Computed values

formula & symmetry & theory & result \\
\hline
Rb2NiP2 & Cmcm & r²SCAN+rVV10 & me*[100] 0.66 m_e; c-axis electron effective mass 1.4 m_e; me* along b 2.0 m_e \\
TlYSe2 & P6_3/mmc, No. 194 & HSE06 & theoretical minimum direct band gap 2.84 eV; theoretical electronic band gap Eg with SOC included 1.53 eV; theoretical Eg^dir (with SOC) 2.66 eV \\
Sc8P3NS3 & R-3m, No. 166 & r²SCAN & compression modulus 96 GPa \\
C9H7NO2 & P2_1, No. 4 & r²SCAN+rVV10 shifted to the HSE06 gap & refractive index extrapolated to infinite wavelength 1.82; high-frequency dielectric constant 3.33; n(589 nm) 1.89; birefringence in the long-wavelength limit 0.423; refractive-index anisotropy at 589 nm 0.480; Vd 17 \\